Mo3Ta (Fm-3m); r2SCAN meta-GGA; electron-phonon coupling constant λ 0.305; electron mean free path at 300 K 14.60 nm
TiMo2HfN2 (Pm); r2SCAN meta-GGA; electron-phonon coupling constant λ 0.551; electron mean free path at 300 K 4.331 nm
SnMoTi2 (Ama2); GGA-PBEsol (remark: doubtful); electron-phonon coupling constant λ 0.964; electron mean free path at 300 K 0.910 nm
AlCuAg2 (Imm2), in the unit cell of Ag2CuIn; GGA-PBEsol; electron-phonon coupling constant λ 0.541; electron mean free path at 300 K 9.798 nm
NbMo2HfN4 (Pmm2); r2SCAN meta-GGA; electron-phonon coupling constant λ 0.348; electron mean free path at 300 K 4.720 nm
Sr4As (Pm-3m), in the unit cell of Ba4As; GGA-PBEsol (remark: doubtful); electron-phonon coupling constant λ 0.420; electron mean free path at 300 K 2.823 nm
MnP-type nickel monosilicide, (001) biaxial strain, ε = +4.5%; GGA-PBEsol; electron-phonon coupling constant λ 0.281; electron mean free path at 300 K 11.51 nm
MoTaZrSi6 (P2); r2SCAN meta-GGA; electron-phonon coupling constant λ 0.405; electron mean free path at 300 K 7.581 nm
TiV2Mo (Fm-3m); GGA-PBEsol (remark: doubtful); electron-phonon coupling constant λ 1.431; electron mean free path at 300 K 1.439 nm
RuMoVTa (F-43m); r2SCAN meta-GGA; electron-phonon coupling constant λ 0.232; electron mean free path at 300 K 15.49 nm
GaCuCaSr (Amm2); r2SCAN meta-GGA; electron-phonon coupling constant λ 0.507; electron mean free path at 300 K 4.917 nm
NbSi (P2_13); GGA-PBEsol; electron-phonon coupling constant λ 0.778; electron mean free path at 300 K 4.437 nm
MoW2TaAs4 (Pmm2), in the unit cell of TaW2MoP4; r2SCAN meta-GGA; electron-phonon coupling constant λ 0.276; electron mean free path at 300 K 8.348 nm
Bf-titanium monoboride; r2SCAN meta-GGA; electron-phonon coupling constant λ 0.298; electron mean free path at 300 K 7.292 nm
ScZr (Pmma), 3/3 superlattice; GGA-PBEsol; electron-phonon coupling constant λ 0.657; electron mean free path at 300 K 1.776 nm
V2TaGe6 (C222), in the unit cell of TaNb2Ge6; GGA-PBEsol; electron-phonon coupling constant λ 0.686; electron mean free path at 300 K 2.843 nm
MoNbAs2 (Imm2); r2SCAN meta-GGA; electron-phonon coupling constant λ 0.303; electron mean free path at 300 K 7.653 nm
Hf2MoAu (Fm-3m); r2SCAN meta-GGA; electron-phonon coupling constant λ 0.414; electron mean free path at 300 K 5.309 nm
Cu2NiNb (Pmmn); r2SCAN meta-GGA; electron-phonon coupling constant λ 0.418; electron mean free path at 300 K 4.400 nm
In2Ba (Imma); GGA-PBEsol; electron-phonon coupling constant λ 0.193; electron mean free path at 300 K 14.13 nm
La4CS2 (Cmmm); r2SCAN meta-GGA; electron-phonon coupling constant λ 0.316; electron mean free path at 300 K 5.318 nm
Mo2Nb (Cmmm); r2SCAN meta-GGA; electron-phonon coupling constant λ 0.274; electron mean free path at 300 K 16.97 nm
TiYB4 (Pmmm), 1/1 superlattice; GGA-PBEsol; electron-phonon coupling constant λ 0.291; electron mean free path at 300 K 12.20 nm
WZr3 (Immm), in the unit cell of Ta3W; GGA-PBEsol; electron-phonon coupling constant λ 1.268; electron mean free path at 300 K 2.183 nm